Simulation summary

With a collision-limit estimate on PBE0-D3(BJ), we obtain for the gas-phase reaction CH2Br2 → CHBr2 + H (remark: not checked against measurements) a log10(k∞,max/s⁻¹) at 200 °C of -25.8, a log10(k∞,max/s⁻¹) at 300 °C of -18.2 and a log10(k∞,max/s⁻¹) at 400 °C of -12.9.
With a collision-limit estimate on CCSD(T)//PBE0-D3(BJ), we obtain for the gas-phase reaction Zr(NMe2)3(OCH2CF3) → Zr(NMe2)3 + OCH2CF3 (remark: not checked against measurements) a log10(k∞,max/s⁻¹) at 200 °C of -36.5, a log10(k∞,max/s⁻¹) at 300 °C of -26.6 and a log10(k∞,max/s⁻¹) at 400 °C of -19.7.
With a collision-limit estimate on ωB97M(2)//PBE0-D3(BJ), we obtain for the gas-phase reaction LaCp3 → LaCp2 + Cp (remark: not checked against measurements) a log10(k∞,max/s⁻¹) at 200 °C of -26.9, a log10(k∞,max/s⁻¹) at 300 °C of -18.7 and a log10(k∞,max/s⁻¹) at 400 °C of -12.9.
With a collision-limit estimate on ωB97M-V//PBE0-D3(BJ), we obtain for the gas-phase reaction NbCl4(NCO) → NbCl4 + NCO (remark: not checked against measurements) a log10(k∞,max/s⁻¹) at 200 °C of -12.6, a log10(k∞,max/s⁻¹) at 300 °C of -7.1 and a log10(k∞,max/s⁻¹) at 400 °C of -3.2.
With a collision-limit estimate on PBE0-D3(BJ), we obtain for the gas-phase reaction SbH2(OH) → SbH2 + OH (remark: not checked against measurements) a log10(k∞,max/s⁻¹) at 200 °C of -16.6, a log10(k∞,max/s⁻¹) at 300 °C of -10.7 and a log10(k∞,max/s⁻¹) at 400 °C of -6.5.
With a collision-limit estimate on ωB97M-V//PBE0-D3(BJ), we obtain for the gas-phase reaction ZnMe(OMe) → ZnMe + OMe (remark: not checked against measurements) a log10(k∞,max/s⁻¹) at 200 °C of -21.8, a log10(k∞,max/s⁻¹) at 300 °C of -14.9 and a log10(k∞,max/s⁻¹) at 400 °C of -10.1.
Calculations on the gas-phase reaction AsMe → As + Me with a collision-limit estimate on r²SCAN-D4//PBE0-D3(BJ) (remark: not checked against measurements) yield a log10(k∞,max/s⁻¹) at 200 °C of -9.3, a log10(k∞,max/s⁻¹) at 300 °C of -4.9 and a log10(k∞,max/s⁻¹) at 400 °C of -1.8.
Calculations on the gas-phase reaction [Zr(SMe)4]2 → 2 Zr(SMe)4 with a collision-limit estimate on ωB97M(2)//PBE0-D3(BJ) (remark: not checked against measurements) yield a log10(k∞,max/s⁻¹) at 200 °C of 0.1, a log10(k∞,max/s⁻¹) at 300 °C of 3.7 and a log10(k∞,max/s⁻¹) at 400 °C of 6.3.
With a collision-limit estimate on ωB97M-V//PBE0-D3(BJ), we obtain for the gas-phase reaction NbO(OtBu)3 → NbO(OtBu)2 + OtBu (remark: not checked against measurements) a log10(k∞,max/s⁻¹) at 200 °C of -29.8, a log10(k∞,max/s⁻¹) at 300 °C of -20.9 and a log10(k∞,max/s⁻¹) at 400 °C of -14.6.
Calculations on the gas-phase reaction PMe2(OH) → PMe2 + OH with a collision-limit estimate on CCSD(T)//PBE0-D3(BJ) (remark: not checked against measurements) yield a log10(k∞,max/s⁻¹) at 200 °C of -26.1, a log10(k∞,max/s⁻¹) at 300 °C of -18.4 and a log10(k∞,max/s⁻¹) at 400 °C of -13.0.
Calculations on the gas-phase reaction Co(CO)2(NO)(NH3) → Co(CO)(NO)(NH3) + CO with a collision-limit estimate on r²SCAN-D4//PBE0-D3(BJ) (remark: not checked against measurements; the functionals disagree widely; the program warned about an electronic state) yield a log10(k∞,max/s⁻¹) at 200 °C of -0.4, a log10(k∞,max/s⁻¹) at 300 °C of 2.8 and a log10(k∞,max/s⁻¹) at 400 °C of 5.1.
Calculations on the gas-phase reaction TaCl5(OH2) → TaCl5 + H2O with a collision-limit estimate on PBE0-D3(BJ) (remark: not checked against measurements) yield a log10(k∞,max/s⁻¹) at 200 °C of 9.4, a log10(k∞,max/s⁻¹) at 300 °C of 10.6 and a log10(k∞,max/s⁻¹) at 400 °C of 11.4.
With a collision-limit estimate on ωB97M(2)//PBE0-D3(BJ), we obtain for the gas-phase reaction BH2(NiPr2) → BH2 + NiPr2 (remark: not checked against measurements) a log10(k∞,max/s⁻¹) at 200 °C of -41.2, a log10(k∞,max/s⁻¹) at 300 °C of -30.6 and a log10(k∞,max/s⁻¹) at 400 °C of -23.2.
Calculations on the gas-phase reaction SnF(OH)3 → SnF(OH)2 + OH with a collision-limit estimate on PBE0-D3(BJ) (remark: not checked against measurements) yield a log10(k∞,max/s⁻¹) at 200 °C of -20.9, a log10(k∞,max/s⁻¹) at 300 °C of -14.2 and a log10(k∞,max/s⁻¹) at 400 °C of -9.5.
With a collision-limit estimate on PBE0-D3(BJ), we obtain for the gas-phase reaction Hf(OMe)3(SH) → Hf(OMe)3 + SH (remark: not checked against measurements) a log10(k∞,max/s⁻¹) at 200 °C of -24.1, a log10(k∞,max/s⁻¹) at 300 °C of -16.5 and a log10(k∞,max/s⁻¹) at 400 °C of -11.2.
Calculations on the gas-phase reaction Si(OMe)3(OtBu) → Si(OMe)2(OtBu) + OMe with a collision-limit estimate on ωB97M(2)//PBE0-D3(BJ) (remark: not checked against measurements) yield a log10(k∞,max/s⁻¹) at 200 °C of -37.8, a log10(k∞,max/s⁻¹) at 300 °C of -27.8 and a log10(k∞,max/s⁻¹) at 400 °C of -20.7.
With a collision-limit estimate on r²SCAN-D4//PBE0-D3(BJ), we obtain for the gas-phase reaction Cr(PF3)5 → Cr(PF3)4 + PF3 (remark: not checked against measurements) a log10(k∞,max/s⁻¹) at 200 °C of -1.7, a log10(k∞,max/s⁻¹) at 300 °C of 1.8 and a log10(k∞,max/s⁻¹) at 400 °C of 4.3.
With a collision-limit estimate on CCSD(T)//PBE0-D3(BJ), we obtain for the gas-phase reaction [AlHMe2]2 → 2 AlHMe2 (remark: not checked against measurements) a log10(k∞,max/s⁻¹) at 200 °C of 3.4, a log10(k∞,max/s⁻¹) at 300 °C of 6.2 and a log10(k∞,max/s⁻¹) at 400 °C of 8.1.
With a collision-limit estimate on CCSD(T)//PBE0-D3(BJ), we obtain for the gas-phase reaction RhCp(CO)(OH2) → RhCp(OH2) + CO (remark: not checked against measurements) a log10(k∞,max/s⁻¹) at 200 °C of -4.2, a log10(k∞,max/s⁻¹) at 300 °C of -0.2 and a log10(k∞,max/s⁻¹) at 400 °C of 2.6.
With a collision-limit estimate on r²SCAN-D4//PBE0-D3(BJ), we obtain for the gas-phase reaction VEtCl3 → VCl3 + Et (remark: not checked against measurements) a log10(k∞,max/s⁻¹) at 200 °C of -0.3, a log10(k∞,max/s⁻¹) at 300 °C of 3.1 and a log10(k∞,max/s⁻¹) at 400 °C of 5.5.
Calculations on the gas-phase reaction ZrCl(OiPr)3 → ZrCl(OiPr)2 + OiPr with a collision-limit estimate on CCSD(T)//PBE0-D3(BJ) (remark: not checked against measurements) yield a log10(k∞,max/s⁻¹) at 200 °C of -34.4, a log10(k∞,max/s⁻¹) at 300 °C of -24.8 and a log10(k∞,max/s⁻¹) at 400 °C of -18.1.
Calculations on the gas-phase reaction PCl2(SMe) → PCl2 + SMe with a collision-limit estimate on CCSD(T)//PBE0-D3(BJ) (remark: not checked against measurements) yield a log10(k∞,max/s⁻¹) at 200 °C of -9.4, a log10(k∞,max/s⁻¹) at 300 °C of -4.5 and a log10(k∞,max/s⁻¹) at 400 °C of -1.1.
With a collision-limit estimate on r²SCAN-D4//PBE0-D3(BJ), we obtain for the gas-phase reaction TaCl4(O2CH) → TaCl4 + O2CH (remark: not checked against measurements) a log10(k∞,max/s⁻¹) at 200 °C of -21.8, a log10(k∞,max/s⁻¹) at 300 °C of -14.6 and a log10(k∞,max/s⁻¹) at 400 °C of -9.5.
Calculations on the gas-phase reaction ZnCpCl → ZnCl + Cp with a collision-limit estimate on ωB97M-V//PBE0-D3(BJ) (remark: not checked against measurements; unsure, as CCSD(T) disagrees) yield a log10(k∞,max/s⁻¹) at 200 °C of -11.9, a log10(k∞,max/s⁻¹) at 300 °C of -6.5 and a log10(k∞,max/s⁻¹) at 400 °C of -2.6.